Formula, Case, Method, Remark, Bader charge of Kr [e], Largest displacement of an atom of the glass [Å], Strain energy of the glass [eV], Strain energy that stays once the gas is removed [eV]
a-SnO2, "one Kr atom, static structure, most stable location in one simulation box, center-to-nearest-atom distance in undisturbed glass: 2 Å, shortest contact: Kr···O 2.74 Å", r2SCAN+rVV10, a learned potential made the glass; bonds of the glass change, 0.02, 1.47, 1.54, 1.03